Q: What does r2SCAN give for a (103)-oriented HoMn₂Ge₂ surface (I4/mmm) (terminated by Mn over Ge)?
A: The γ_surf is 1.02 J m-2.

Q: What does r2SCAN give for the (010) surface of CaBiVO5 (Pbca) (ending in Bi over O)?
A: The direction-averaged surface stress (tensile positive) is 0.4 N/m.

Q: What does r2SCAN with HSE06 band edges give for Ni on Mg's site in spinel Y2MgS4 (Fd-3m)?
A: The free-to-bound emission linewidth at room temperature (electron capture in charge state +1) is 0.42 eV.

Task: estimate the HSE06 result for a defect pair of a Si atom occupying an Al lattice site and a Si atom occupying an Al lattice site in theta-Al₂O₃.
Answer: binding energy (p-type limit, E_F = E_v, positive if bound) -0.41 eV, binding energy (E_F = E_v + E_g/2, positive if bound) -0.41 eV, binding energy (n-type limit, E_F = E_c, positive if bound) 1.26 eV and binding energy (neutral pair from neutral constituents, positive if bound) 1.53 eV